First-principles data

DFT (r2SCAN) gives the Cs6PtBi2 (10-11) surface (R-3m) a surface energy per unit area of 0.15 J/m².
DFT (r2SCAN) predicts that the orthorhombic perovskite HoGaO3 (100) surface has a surface energy per unit area of 1.50 J/m².